NaInSiO4 (space group I-4) was studied in PBEsol, where its volume equals 15.2 Å³ per atom.

monoclinic ordered CdS₀.₇₅Te₀.₂₅ (space group Pm, No. 6) was studied in HSE06, where its volume equals 27.7 Å³ per atom.

rhombohedral ordered Hg₀.₄Zn₀.₆S₀.₂Se₀.₈ (space group R3m, No. 160) was studied in PBEsol, where its elastic constant C44 equals 19.31 GPa, its Poisson's ratio (Hill average) equals 0.340, its longitudinal speed of sound in a polycrystal equals 3.696 km/s, its transverse speed of sound in a polycrystal equals 1.819 km/s and its elastic Debye temperature equals 210.4 K.

Within optB86b-vdW, monoclinic Rb₂PdCdHgCl₈ (space group Cm, No. 8) (remark: doubtful: it includes the strain energy of another functional's geometry) is found to have an energy of mixing from Rb2PdHg2Cl8 and Rb2PdCd2Cl8 in the C2/m structure of 3.817 meV/atom.